| formula | case | method | remark | lower limit of log10 of the uptake rate on TiN(100) over that on Si3N4 (150 °C) | lower limit of log10 of the uptake rate on TiN(100) over that on Si3N4 (250 °C) | lower limit of log10 of the uptake rate on TiN(100) over that on Si3N4 (350 °C) | upper limit of log10 of the uptake rate on TiN(100) over that on Si3N4 (150 °C) | upper limit of log10 of the uptake rate on TiN(100) over that on Si3N4 (250 °C) | upper limit of log10 of the uptake rate on TiN(100) over that on Si3N4 (350 °C) |
|---|---|---|---|---|---|---|---|---|---|
| bare TiN(100) versus amorphous Si3N4 with 4.3 NH2 and 4.3 NH per nm² | initial uptake of RuO4 after the inhibitor acetylacetone (enol) (100 Pa; a full layer wherever it stays), precursor at 10 Pa | transition-state theory on rev-vdW-DF2//r²SCAN+rVV10 (no better than guessing on published processes) | this method missed its lab check on sticking probabilities; first steps on ideal surfaces, not a film's selectivity; one patch of a glass that a learned potential made; the limits are for a further step that takes 1 s or no time; the slab has a lower form; this approach missed its lab check on selectivity; uptake on TiN(100) is rough | 7.6 | 6.8 | 5.4 | 9.5 | 9.0 | 7.7 |